Computed values

When La6WO12 (space group R-3) is calculated with r2SCAN+rVV10, the CBM effective mass is 11.20 m_e.
When ZnGa2O4 (Fd-3m) is measured, the density is 6.08 g/cm³ (spinel, X-ray density). When zinc gallate spinel is calculated with r2SCAN, the density is 6.18 g/cm3, the energy above the convex hull of competing phases is -54 meV/atom and the cohesive energy (E_coh) is 4.66 eV per atom.
We ran r2SCAN on KSi18C18H12Br (space group P312) and found that its rigidity modulus is 35 GPa and its elastic modulus (E) is 86 GPa.
When LaNi4Ru (space group Cmmm) (double counting: fixed, kelvin: 600) is calculated with r2SCAN+DMFT at 600 K with a fixed double counting, the DMFT magnetic-ion character of the band-edge states (lesser of the two edge values, 0 if there is no gap or a broad band defines it) is 0.00 %.
When Y3InSe6 (110) (space group Cmc2_1) is calculated with r2SCAN+rVV10, the E_vac − E_VBM is 5.80 eV.
When CaMgBe2Te4 (space group I-4) is calculated with HSE06 with spin-orbit coupling where it matters, at 300 K, the hole density-of-states effective mass (HSE06) is 0.63 m_e.
When Li2TaGa (space group F-43m) is calculated with r2SCAN, the theoretical energy band gap is 0.00 eV.
We ran r2SCAN+U on Ca2Cu6Pt7AuO24 (space group P-1) and found that its mean atomic volume is 10.6 Å³ per atom.
When Ag5Sb (space group Pmmn) is calculated with r2SCAN, the compression modulus is 90 GPa.
When TiWC2 (space group R-3m) is calculated with r2SCAN, the density is 10.42 g/cm3, the cohesive energy (E_coh) is 7.47 eV per atom and the DOS at the Fermi level is 0.285 per eV per atom.
We ran r2SCAN+rVV10 on the (211) surface of Li5RhPd4In6 (space group F-43m) (remark: perhaps lowered by a distortion) and found that its E_surf is 1.14 J/m2.
When W3S11 (space group P2_1/m) is calculated with r2SCAN+rVV10, the mean atomic volume is 24.4 Å³ per atom.
We ran r2SCAN on the (001) surface of Mn3Pd6Pb (space group P4/mmm) (remark: on the Pd side of (001), next to Pd) and found that its E_a(H2S* dissociation, r2SCAN) is 0.12 eV and its E_TS for H2S dissociation in r2SCAN is -0.4 eV.
We ran r2SCAN+rVV10 on K2CaSnSe4 (space group I-42m) and found that its compression modulus is 25 GPa.
We ran r2SCAN on PaIr3 (221) (space group Pm-3m) and found that its workfunction is 4.00 eV.
We ran derived from HSE06, and from the study of doping limits (r2SCAN+rVV10, against HSE06's band edges) on MgAl2Te4 (space group Aem2) and found that its Fermi energy range ΔE_F between the two doping limits is 0.95 eV.